Calculated properties

Crystal  System  Theory  Result
B3 (zinc blende) Zn0.67Mg0.33O with 2.08% of the anion sites substituted by S  fully relaxed Zn32Mg16O47S supercell, one special quasi-random structure  r2SCAN+rVV10  average QTAIM atomic charge of Zn 1.26 e; average QTAIM atomic charge of Mg 1.73 e; average QTAIM atomic charge of O -1.42 e; average QTAIM atomic charge of S -1.01 e
zinc blende Zn0.67Mg0.33O doped with Sc on 8.33% of cation sites, charge-compensated by cation vacancies on 4.17% of cation sites  fully relaxed Zn26Mg16Sc4O48 supercell, one special quasi-random structure  r2SCAN+rVV10  average QTAIM atomic charge of Zn 1.26 e; average QTAIM atomic charge of Mg 1.73 e; average QTAIM atomic charge of Sc 2.00 e; average QTAIM atomic charge of O -1.43 e